Simulation summary

According to r²SCAN+rVV10, a C atom (in C3H10NOSi; bonded to 3 H and Si) of the adsorbed product of the step O-SiMe2(NMe2)* + H2O → O-SiMe(NMe2)(OH)* + CH4 (earlier: SiMe2(NMe2)2 binds at O-H and loses NMe2 as HNMe2) on low-cristobalite SiO2 (101) facet terminated by single silanols at 4.9/nm² (areal coverage of 0.61 per square nanometer) (remark: the product may have lower forms) has a bond length C-H of 1.09 Å, a bond length C-Si of 1.84 Å and a height above the adsorbate-free surface's top heavy atom of 2.8 Å.
At the r²SCAN+rVV10 level, a C atom (in C3H7Cl2Si; bonded to 3 H and C) of reacted Si(nPr)Cl3 (split into C3H7Cl2Si (on O) and Cl (on Hf)) on OH-terminated amorphous HfO2 (6.7 OH nm⁻²) (areal coverage of 0.84 per square nanometer) (remark: one small patch, and a learned potential made the glass; other products may be lower) shows a bond length C-H of 1.09 Å, a bond length C-C of 1.52 Å and a height above the adsorbate-free surface's top heavy atom of 5.5 Å.
According to r²SCAN+rVV10, a C atom (in C4H10AlO; bonded to 3 H and C; C-C 1.52 Å) of reacted AlMe2(OiPr) (split into C4H10AlO (on Ir and O) and CH3 (on O)) on Ir(111)-(2×2) with 0.25 ML of O in fcc sites (areal coverage of 0.98 per square nanometer) (remark: other products may be lower) has a bond length C-H of 1.09 Å and a height above the adsorbate-free surface's top heavy atom of 2.4 Å.
According to r²SCAN+rVV10, a C atom (bonded to H and 2 C; one of 5 alike) of intact adsorbed aniline on adsorbate-free Cu(111) (areal coverage of 1.14 per square nanometer) has a bond length C-H of 1.09 Å, a shortest bond length C-C of 1.39 Å, a longest bond length C-C of 1.40 Å and a height above the adsorbate-free surface's top heavy atom of 2.7 Å.
At the r²SCAN+rVV10 level, a C atom (bonded to 3 H and Al) of intact adsorbed AlHMe2 on bare Si(100), with buckled dimers (p(2×2)) (coverage 0.85 per nm²) (remark: at best metastable, as a reacted form is lower) shows a bond length C-H of 1.09 Å, a bond length C-Al of 1.93 Å and a height above the adsorbate-free surface's top heavy atom of 1.7 Å.
According to r²SCAN+rVV10, a C atom (bonded to 3 H and C; one of 2 alike) of intact adsorbed SiH3(NEt2) on bare NiAl (110) substrate (areal coverage of 1.08 per square nanometer) has a bond length C-H of 1.09 Å, a bond length C-C of 1.52 Å and a height above the adsorbate-free surface's top heavy atom of 3.4 Å.
At the r²SCAN+rVV10 level, a C atom (bonded to 3 H and C; one of 2 alike) of intact adsorbed iPrOH on amorphous Al2O3 with 7.2 F atoms/nm² (areal coverage of 0.90 per square nanometer) (remark: one small patch, and a learned potential made the glass; the surface is metastable, as it has a lower form) shows a bond length C-H of 1.09 Å, a bond length C-C of 1.51 Å and a height above the adsorbate-free surface's top heavy atom of 1.0 Å.
According to r²SCAN+rVV10, a C atom (bonded to 3 H and O; C-O 1.40 Å; one of 2 alike) of intact adsorbed Hf(OMe)4 on half-monolayer (2×1) phase of O in triply coordinated sites on Mo(110) (areal coverage of 0.89 per square nanometer) has a bond length C-H of 1.09 Å and a height above the adsorbate-free surface's top heavy atom of 3.3 Å.
According to r²SCAN+rVV10, a C atom (bonded to 3 H and N; one of 2 alike) of intact adsorbed 1,3-dimethylimidazol-2-ylidene on (2×2)-O/Ru(0001) (0.25 ML, hcp hollow) (areal coverage of 0.99 per square nanometer) (remark: a bond of the surface opens) has a bond length C-H of 1.09 Å, a bond length C-N of 1.47 Å and a height above the adsorbate-free surface's top heavy atom of 1.9 Å.
At the r²SCAN+rVV10 level, a C atom (bonded to 3 H and C) of intact adsorbed acetic acid on bare monoclinic ZrO2(-111) (coverage 0.75 per nm²) (remark: at best metastable, as a reacted form is lower) shows a bond length C-H of 1.09 Å, a bond length C-C of 1.51 Å and a height above the adsorbate-free surface's top heavy atom of 2.0 Å.
According to r²SCAN+rVV10, a C atom (bonded to H and 2 C, and to Ta of the surface) of intact adsorbed acetylacetone (enol) on bare cubic TaN(100), distorted (coverage 0.65 per nm²) (remark: the thin slab distorts; the surface is metastable, as it has a lower form; at best metastable, as a reacted form is lower) has a bond length C-H of 1.09 Å, a shortest bond length C-C of 1.38 Å, a longest bond length C-C of 1.49 Å, a bond length C-Ta (to the surface) of 2.78 Å and a height above the adsorbate-free surface's top heavy atom of 1.8 Å.
At the r²SCAN+rVV10 level, a C atom (in C7H13HfN2; bonded to H, 2 C and Hf; one of 5 alike) of the adsorbed product of the step N-Hf(C5H5)(NMe2)2* + NH3 → N-Hf(C5H5)(NH2)(NMe2)* + HNMe2 (earlier: HfCp(NMe2)3 binds at N-H and loses NMe2 as HNMe2) on β-Si3N4(0001) (6.0 NH2/nm², 6.0 NH/nm²) (areal coverage of 0.67 per square nanometer) (remark: the product may have lower forms) shows a bond length C-H of 1.08 Å, a shortest bond length C-C of 1.41 Å, a longest bond length C-C of 1.42 Å, a bond length C-Hf of 2.53 Å and a height above the adsorbate-free surface's top heavy atom of 4.1 Å.
According to r²SCAN+rVV10, a C atom (in C8H13Pt; bonded to H and 2 C, and to 2 W of the surface; one of 2 alike) of reacted Pt(MeCp)Me3 (split into C8H13Pt (on W) and CH3 (on W)) on adsorbate-free W(110) (areal coverage of 0.88 per square nanometer) (remark: other products may be lower) has a bond length C-H of 1.14 Å, a shortest bond length C-C of 1.49 Å, a longest bond length C-C of 1.50 Å, a shortest bond length C-W (to the surface) of 2.22 Å, a longest bond length C-W (to the surface) of 2.41 Å and a height above the adsorbate-free surface's top heavy atom of 2.0 Å.